Calculated properties

solid Zn(C11H22N2OPS)2 (C11H22N2OPS has SMILES CC(C)P([S-])(=NC(=O)N1CCCC1)C(C)C), molecular crystal, space group P-1, 2 formula units per primitive cell
functional: rev-vdW-DF2
remark: this method missed its lab check on differences between like compounds
change in zero-point energy on sublimation: -6.7 kJ/mol

amorphous SiO2 surface with an OH density of 4.1 nm⁻², reaction [C11H19O2]* + Hf(NMe2)4 → NMe2* + [C11H19O2]Hf(NMe2)3 (Hf(NMe2)4 = tetrakis(dimethylamido)hafnium) at a full inhibitor layer of 2,2,6,6-tetramethyl-3,5-heptanedione (enol) (bound by Hthd + OH* → C11H19O2* + H2O; 1.4 per nm²), in-plane cell area 1.45 nm², pressure of the gas 10 Pa
functional: transition-state theory on optB88-vdW//r2SCAN+rVV10
remark: not checked against measurements; a higher saddle may lie on the way; one patch of a glass that a learned potential made; the reference layer relaxed to a lower form; the slab has a lower form; with estimated vibrations
log10 of the rate constant of the reaction from the adsorbed state in s⁻¹ (250 °C): -21.7

bare monoclinic WO3(001) substrate, ordered monolayer of the carboxylic acid C5H10O2 (R-COOH → RCOO* + H*, R = butyl, H* on a surface anion), molecular coverage 1.84 nm⁻², 1 per periodic cell
functional: rev-vdW-DF2
remark: this kind of calculation missed its lab check; protons moved, so the layer isn't quite the equation's product
monolayer thickness (from the uncoated surface's top atom to the molecules', not counting H): 2.3 Å

a free-standing (001) film of 6 cation layers cut from monoclinic (P21/c) Hf0.5Zr0.5O2, Hf and Zr in alternate planes, with 2 × (O replaced by 2 F) on each face per 27 Å² cell
functional: r2SCAN+rVV10
remark: not checked against measurements
surface energy (mean of both faces, relative to the crystal and free HF and H2O at 0 K): -0.96 J/m2
energy relative to the bulk monoclinic (P21/c) phase and free HF and H2O at 0 K: -264.4 meV per cation
energy of the crystal that it was cut from relative to the bulk monoclinic (P21/c) phase: 0.4 meV per cation
energy change from the bare film (per O replaced by 2 F, taking up HF and giving off H2O, negative if favorable): -2.392 eV
magnitude of the difference between its faces' vacuum levels: 0.02 eV
change in ionisation energy from the bare film (from the bulk band edge, mean of both faces): 1.74 eV

am-In2O3, O atom (bonded to 4 In; 2.59 Å from the defect) at an O vacancy (charge +2; the missing O was bonded to 4 In; nearest metals In at 2.5 Å, In at 2.6 Å, In at 2.6 Å, In at 2.8 Å and In at 3.3 Å)
functional: r2SCAN
remark: such values missed their lab check; a learned potential made the glass
quadrupole coupling C_Q of ¹⁷O: 2.52 MHz
field-gradient asymmetry η: 0.24

beta-silicon nitride (space group P63/m, #176), C_Si-H_i pair, charge -3, C1 symmetry, local vibrational mode: the highest of 3 found about its light atoms, mainly a stretch of C-H
functional: r2SCAN
remark: further local modes may be missing
harmonic wavenumber: 3246 cm-1
harmonic wavenumber (D in place of the defect's H): 2382 cm-1
harmonic wavenumber (¹³C in place of ¹²C at the defect's C): 3237 cm-1

bare Ru(0001), reaction HfCp(NMe2)3 → C11H22HfN3* + H* (by C-H scission; HfCp(NMe2)3 = (cyclopentadienyl)tris(dimethylamido)hafnium) at a full inhibitor layer of butylamine (bound by BuNH2 → C4H10N* + ½ H2; 2.5 per nm²), less one molecule per cell,, 1.57 nm² cell
functional: optB88-vdW//r2SCAN+rVV10
remark: not checked against measurements
reaction energy (from the separated reactants to the adsorbed products): -1.78 eV

o-hafnia (space group Pca21, #29), Y_Hf center, spin state with total moment 1 μB for defect charge 0 and 0 μB for defect charge -1
functional: r2SCAN
remark: the same atoms are lower as another defect; such values missed their lab check
effective phonon energy (charge 0, along the 0/-1 configuration coordinate): 19 meV
relaxation energy (charge -1, from the geometry of charge 0): 0.95 eV
Huang Rhys factor (charge -1, from the geometry of charge 0): 27
effective phonon energy (charge -1, along the 0/-1 configuration coordinate): 28 meV
emission width at 0 K (electron capture at charge 0): 0.53 eV

aqueous cleavage of the Si-O bond of SiF-O at a corner of the cage Si4O6, whose other corners bear H (a cluster model of SiO2) by HF2⁻, 3 additional explicit water molecules, 1 M etchant, associative mechanism
functional: ωB97M-V/C-PCM//B3LYP-D4
remark: this method missed its lab check; in ωB97M-V/SMD it lies below a neighboring minimum, so is no barrier from that side
Gibbs energy of the third transition state relative to the separated reactants (Si-O breaks and H transfer, 25 °C): -31.4 kJ/mol

monoclinic gallium(III) oxide, Al_Ga center, ground-state configuration in each charge state
functional: DD-r2SCAN
remark: not checked against measurements
lowest principal value of the elastic dipole (positive if it expands the crystal) (charge 0): -4.6 eV
middle principal value of the elastic dipole (positive if it expands the crystal) (charge 0): -4.0 eV
highest principal value of the elastic dipole (positive if it expands the crystal) (charge 0): -3.4 eV

amorphous InGaZnO4 with a low mass density of 5.24 g cm⁻³, O atom (bonded to 2 Ga at 1.77 to 1.80 Å), defect-free quenched configuration #5
functional: LAK on r2SCAN geometries
remark: such values missed their lab check; a learned potential made the glass
quadrupole coupling C_Q of ¹⁷O: 4.74 MHz

reaction InH3(C2H4)(g) → InH3(g) + C2H4(g)
functional: CCSD(T)//ωB97X-D3(BJ)
remark: not checked against measurements
bond dissociation energy at 0 K: 0.32 eV

tetragonal (P4mm) PbTiO3(001) sandwiched between SrO-terminated SrRuO3(001) electrodes under short-circuit conditions, 9 cation planes thick, ending in TiO2, cubic perovskite SrRuO3 strained to fit the film, abrupt single-domain model, polarity named as it started, at the interface that the polarization points toward
functional: r2SCAN+rVV10
remark: not checked against measurements; the film lost most of its polarization as it relaxed
areal density of contacts from the film's Ti to the electrode's Sr: 26.6 per nm²
shortest length of contacts from the film's Ti to the electrode's Sr: 3.36 Å
mean length of contacts from the film's Ti to the electrode's Sr: 3.36 Å
areal density of contacts from the film's Pb to the electrode's Sr: 6.6 per nm²
shortest length of contacts from the film's Pb to the electrode's Sr: 3.93 Å
mean length of contacts from the film's Pb to the electrode's Sr: 3.93 Å

otherwise clean Si(001) 2×1 surface with one C atom in the nearest equivalent outermost-layer site not bonded to the site, reaction H* + H* → H2(g) (recombinative desorption) at the two atoms of one dimer (Si-H and Si-H), surface cell area 2.36 nm²
functional: RPBE//r2SCAN+rVV10
remark: r2SCAN+rVV10 missed its lab check on barriers
activation barrier: 2.32 eV
reverse barrier (from the adsorbed products): 0.58 eV

WHCl5 → WCl5 + H (gas phase)
functional: PBE0-D3(BJ)//ωB97X-D3(BJ)
remark: not checked against measurements
bond dissociation energy at 0 K: 1.30 eV

pristine monoclinic ZrO2(-111), surface Zr atom (bonded to 6 O, and to Cl of the adsorbate; 1.3 Å below the adsorbate-free surface's top heavy atom) beside reacted HCl (split into Cl (on Zr) and H (on O)), surface coverage 0.75 nm⁻²
functional: PBEsol ΔSCF on r2SCAN+rVV10 geometries
remark: its lab check passed, but had no case like this; other products may be lower; less sure for a transition metal in a compound
core-level Zr 3d5/2 binding-energy shift (relative to the substrate's own line): 0.06 eV

gaseous Li(MeCp)⁺, doublet, cation of: (methylcyclopentadienyl)lithium
functional: ωB97X-D3(BJ)
shortest Li-C distance (center to ligand): 2.254 Å
longest Li-C distance (center to ligand): 2.302 Å

zinc blende GeSi, Bi_Si center, modeled as ordered, q = +1 defects at 1E20/cm³, no phonon scattering by electrons or holes
functional: HSE06 (partly with r2SCAN force constants) + T-matrix and Boltzmann transport
remark: the same calculation in r2SCAN missed its lab check on dopants that give free carriers; from a small supercell, whose images affect the defect strongly; the real, disordered material conducts heat much less well
mean phonon-defect scattering rate from the mass change alone (0.5 THz): 0.064 ns⁻¹
mean phonon-defect scattering rate from the mass change alone (1 THz): 1.4 ns⁻¹
mean phonon-defect scattering rate from the mass change alone (1.5 THz): 17 ns⁻¹
mean phonon-defect scattering rate from the mass change alone (2 THz): 230 ns⁻¹
mean phonon-defect scattering rate from the mass change alone (3 THz): 55 ns⁻¹
mean phonon-defect scattering rate from the mass change alone (4 THz): 40 ns⁻¹

the reaction SiH2CH3* → CH3* + SiH2* on Si-terminated HfSi(210) (axes b < c < a)
functional: r2SCAN+rVV10//rev-vdW-DF2
remark: the same calculation in rev-vdW-DF2 missed its lab check; the barrier may be far too high, as the path may not begin at the reactant's lowest pose
activation barrier from the adsorbed reactant: 1.32 eV

Ir/Ti/Ir trilayer of fcc Ir(111) and hcp Ti(0001), the Ti being 2 atomic planes thick, bottom-to-top order, 16:13:16 commensurate interface supercell (surface cells per layer), max. strain 1.8%, layer-to-layer twist of close-packed rows 14°, then 14°, top and bottom electrodes aligned
functional: r2SCAN
remark: an idealized interface; a layer is distorted or partly rebuilt; a lower structure may exist
interlayer spacing (between the lower Ir and the Ti): 2.15 Å
shortest Ir-Ti distance (between the lower Ir and the Ti): 2.38 Å

sublimation Ta2(OiPr)8(OMe)2(s) → Ta2(OiPr)8(OMe)2(g), molecular crystal, sp. gr. P-1, Z(primitive) = 1
functional: r2SCAN+rVV10//rev-vdW-DF2
remark: the same calculation in rev-vdW-DF2 missed its lab check on differences between like compounds
static sublimation energy (no vibrations): 151.8 kJ/mol
sublimation enthalpy at 298 K: 149.4 kJ/mol

gaseous RuF3Cl, name: chlorotrifluororuthenium
functional: binary-encounter-Bethe (BEB) theory on Hartree-Fock orbitals with an ωB97M-V threshold
remark: not checked against measurements; its ionization threshold is unsure; Hartree-Fock's electronic state may differ from DFT's; a ground state's spin is unsure
electron-impact ionization rate coefficient (Maxwellian electrons, kT = 2 eV): 4.3e-17 m³/s
electron-impact ionization rate coefficient (Maxwellian electrons, kT = 3 eV): 5.7e-16 m³/s
electron-impact ionization rate coefficient (Maxwellian electrons, kT = 5 eV): 5.6e-15 m³/s
electron-impact ionization rate coefficient (Maxwellian electrons, kT = 10 eV): 4.1e-14 m³/s

Cu (111), bare, reaction CHO2* + H2 → HCOOH + H* at a full inhibitor layer of HCOOH (bound by HCOOH → CHO2* + ½ H2; 6.7 per nm²), in-plane cell area 1.48 nm², pressure of the gas 10 Pa
functional: transition-state theory on r2SCAN+rVV10
remark: this method missed its lab check on layers' densities and losses
Arrhenius activation energy of the reaction from the adsorbed state (250 °C): 0.52 eV
log10 of the prefactor of the reaction from the adsorbed state in s⁻¹ (250 °C): 11.6
log10 of the rate constant of the reaction from the adsorbed state in s⁻¹ (250 °C): 6.5
log10 of the reverse rate constant in s⁻¹ (250 °C): 5.1
Arrhenius activation energy of desorption of the gaseous product (250 °C): 1.00 eV
log10 of the prefactor of desorption of the gaseous product in s⁻¹ (250 °C): 17.1

Mo(321) surface with adsorbed Mo(acac)2, acac: acetylacetonate
functional: rev-vdW-DF2
shortest bond from adsorbate Mo to surface Mo: 2.60 Å
shortest bond from adsorbate C to surface Mo: 2.32 Å
shortest bond from adsorbate H to surface Mo: 2.12 Å
shortest bond from adsorbate O to surface Mo: 2.07 Å
C-H bond length within the adsorbate: 1.15 Å
longest C-C bond length within the adsorbate: 1.53 Å

OH-terminated amorphous Al2O3 (7.2 OH nm⁻²), Si atom (bonded to 4 F, and to O of the surface) of intact adsorbed SiF4, surface coverage 0.90 nm⁻²
functional: r2SCAN+rVV10
remark: one small patch, and a learned potential made the glass; the surface is metastable, as it has a lower form; a bond of the surface opens
shortest bond length Si-F: 1.60 Å
longest bond length Si-F: 1.69 Å
bond length Si-O (to the surface): 1.75 Å
height above the adsorbate-free surface's top heavy atom: 0.1 Å

isolated system of two neutral technetium atoms, lowest electronic state found, relative to the separated-atom limit
functional: scalar-relativistic PBE0
remark: not checked against measurements
interaction energy (1.3 Å apart): 33.56 eV
interaction energy (1.4 Å apart): 17.16 eV
interaction energy (1.5 Å apart): 7.460 eV
interaction energy (1.6 Å apart): 1.962 eV
interaction energy (1.8 Å apart): -2.210 eV
interaction energy (2 Å apart): -2.486 eV

gaseous Rh(PF3)4, name: tetrakis(trifluorophosphine)rhodium
functional: B2GP-PLYP-D3(BJ)//ωB97X-D3(BJ)
remark: not checked against measurements; an electronic state is unsure
anion vertical detachment energy: 5.26 eV

neutral Ga–As bond hydrolysis in Ga(OH)2(H2O)–AsH2 (GaAs cluster model) in water, no further explicit waters, etchant at 1 mol/L, hydrolysis
functional: ωB97M-V/C-PCM//B3LYP-D4
remark: this method missed its lab check; the metal has fewer neighbors than in many solids, so may react far more easily than its film; the metal may hold too few waters; ωB97M-V's barriers on metals are below measured ones
Gibbs energy barrier at 25 °C (largest rise from the reactants or any minimum reached first): 103.3 kJ/mol
log10 of the Eyring rate per bond in s⁻¹ (25 °C, in pure water): -5.3

amorphous phase of In-Ga-Zn-O with 3:1:2 cation stoichiometry, Zn atom (bonded to 4 O at 1.99 to 2.06 Å), defect-free quenched configuration #5
functional: HSE06 on r2SCAN geometries
remark: such values missed their lab check; a learned potential made the glass; the sign means little, as η is near 1
quadrupole coupling C_Q of ⁶⁷Zn: 17.3 MHz

gaseous SiMe2(SH), name: dimethyl(sulfanyl)silicon
functional: binary-encounter-Bethe (BEB) theory on Hartree-Fock orbitals with an ωB97M-V threshold
remark: not checked against measurements
electron-impact ionization rate coefficient (Maxwellian electrons, kT = 2 eV): 7.4e-16 m³/s
electron-impact ionization rate coefficient (Maxwellian electrons, kT = 3 eV): 4.3e-15 m³/s
electron-impact ionization rate coefficient (Maxwellian electrons, kT = 5 eV): 2.3e-14 m³/s
electron-impact ionization rate coefficient (Maxwellian electrons, kT = 10 eV): 1e-13 m³/s

gas-phase ion-pair formation e⁻ + Ti(NEtMe)3 → Ti(NEtMe)2⁺ (rearranged) + NEtMe⁻ + e⁻
functional: PBE0-D3(BJ)//ωB97X-D3(BJ)
remark: not checked against measurements
thermochemical threshold energy at 0 K: 8.12 eV

amorphous Ta2O5 surface with an OH density of 4.7 nm⁻², reaction MoCl5 → MoCl4* + Cl* at a full inhibitor layer of acetic acid (bound by AcOH + OH* → C2H3O2* + H2O; 3.9 per nm²), less one molecule per cell,, in-plane cell area 1.27 nm², pressure of the gas 10 Pa
functional: transition-state theory on optB88-vdW//r2SCAN+rVV10
remark: not checked against measurements; in the adsorbed product the ligand only bridges to the surface; one patch of a glass that a learned potential made; the product can fall back, so it assumes a further step that takes 1 s; the slab has a lower form; with estimated vibrations
log10 of the net rate per site in s⁻¹, ignoring competing reactions (250 °C): -7.1
log10 of the net rate per site in s⁻¹, ignoring competing reactions (400 °C): -5.9
log10 of the net rate per site in s⁻¹, ignoring competing reactions (550 °C): -7.0